1. ionizing electron–Ru(OH) collision yielding OH⁺ + Ru + 2e in the gas phase: CCSD(T)//ωB97X-D3(BJ) (remark: not checked against measurements; an atom's spin-orbit lowering may be too small) thermochemical threshold at 0 K 16.18 eV
2. CH⁻ + I dissociation channel of electron attachment to an isolated CHI molecule: r2SCAN-D4//ωB97X-D3(BJ) (remark: not checked against measurements; a ground state's spin is unsure) thermochemical threshold at 0 K 1.31 eV